Computed values

oxygen vacancy in TiN(001)/m-HfO2(010)/TiN(001) stack with 7.5 extra O atoms per nm², 7.0 Å from the electrode's outer plane at interface 2, in the monoclinic HfO2, at a site bonded to 4 Hf, 9.4×10¹³ per cm² | DFT-r2SCAN (remark: one site in one model; only metastable here; not checked against measurements) | E_form (E_F = electrode Fermi level, μ referenced to molecular O2) 6.74 eV | E_scav of this O onto an interior N site of the electrode, that N pushed towards or into the interface (negative = favourable) 6.04 eV | O scavenging energy with this site's O substituting at an already empty N site in the electrode (negative = energy gain) 1.55 eV | O transfer energy from this site to the nearer interface (negative = favourable) 4.43 eV
interstitial O in a TiN(001)/m-ZrO2(010)/TiN(001) stack with an excess of 5.5 O per nm², 8.1 Å from the electrode's outer plane at interface 1, in the monoclinic ZrO2, 9.2×10¹³ per cm² | DFT-HSE06 (remark: one site in one model; a lone defect's would differ; only one void was searched; not checked against measurements) | E_form (E_F = electrode Fermi level, μ referenced to molecular O2) -0.56 eV
Cl substituting for O in a stack of orthorhombic Hf0.5Zr0.5O2 sandwiched between TiN(111) electrodes, 1.6 Å from the electrode's outer plane at interface 1, at a site bonded to 3 Ti + 1 Zr, 6.3×10¹³ per cm² | DFT-r2SCAN (remark: one site in one model; the defect moves or rebonds away from this site; not checked against measurements) | E^f at E_F of the metal electrode, vs. Cl2 and O2 molecules 3.52 eV